Task: estimate the r2SCAN with HSE06 band edges result for La on the Sr site in Sr$_{3}$CaO$_{4}$ (space group Cmmm) (site 4f at 0.25 0.25 0.5, in the growth that favours it most).
Answer: formation energy with Fermi level at valence band top (charge +1) -4.11 eV and formation energy with Fermi level at valence band top (charge 0) 0.69 eV

Task: estimate the r2SCAN meta-GGA result for the (011) surface of SrCuO$_{2}$(O$_{2}$) (space group P$\bar{1}$) (outermost layer O, subsurface SrO, from the bulk band edges).
Answer: ionization energy 5.48 eV

Task: estimate the r2SCAN+rVV10 result for the (11$\bar{2}$0) surface of wurtzite indium monoarsenide (space group P6$_{3}$mc) (outermost layer InAs, subsurface InAs).
Answer: tensile surface stress averaged over directions 0.4 N/m

Task: estimate the r2SCAN with HSE06 band edges result for a Cu-on-Ca antisite in CaCuP (space group P6$_{3}$/mmc) (in the growth that favours it most).
Answer: formation energy with Fermi level at valence band top (charge 0) 0.86 eV and formation energy with Fermi level at valence band top (charge -1) 0.87 eV

Task: estimate the r2SCAN with HSE06 band edges result for a Li interstitial in cation-ordered rock-salt trilithium niobate (in the growth that favours it most) (remark: further charges may be stable).
Answer: formation energy with Fermi level in mid gap -0.29 eV

Q: What does r2SCAN meta-GGA give for the (0001) surface of ZrNbC$_{2}$ (space group R$\bar{3}$m) (outermost layer a half layer of Zr, subsurface C)?
A: The tensile surface stress averaged over directions is 1.7 N/m.

Q: What does r2SCAN with HSE06 band edges give for N on the Si site in Ca$_{3}$SiO (space group Pnma) (in the growth that favours it most)?
A: The formation energy with Fermi level at valence band top (charge +1) is 2.09 eV, the formation energy with Fermi level at valence band top (charge 0) is 2.52 eV and the formation energy with Fermi level at valence band top (charge -1) is 3.39 eV.

Q: What does r2SCAN+rVV10 with HSE06 band edges give for Zn on the Mg site in zinc-blende magnesium selenide (space group F$\bar{4}$3m) (in the growth that favours it most)?
A: The formation energy with Fermi level at valence band top (charge +2) is 0.53 eV, the formation energy with Fermi level at valence band top (charge +1) is -0.04 eV, the formation energy with Fermi level at valence band top (charge 0) is 0.15 eV and the formation energy with Fermi level at valence band top (charge -1) is 4.72 eV.

Q: What does r2SCAN meta-GGA give for the (010) surface of FeB (iron monoboride) (space group Cmcm) (outermost layer Fe, subsurface B)?
A: The moment within spheres of topmost atoms (Fe) is 1.77 μB.

Q: What does HSE06 hybrid DFT give for the (0001) surface of Ga$_{2}$S$_{3}$ (digallium trisulfide) (space group R$\bar{3}$m) (outermost layer S, subsurface Ga, from the bulk band edges)?
A: The electron affinity is 6.06 eV.

Q: What does r2SCAN meta-GGA give for Zr$_{5}$C$_{3}$N$_{2}$ (space group R$\bar{3}$m)?
A: The formation energy is -1.43 eV/atom.

Task: estimate the r2SCAN with HSE06 band edges result for Zr on the Mg site in MgO (magnesium monoxide) (space group Fm$\bar{3}$m).
Answer: emission width at 300 K (hole capture at charge +1) 0.79 eV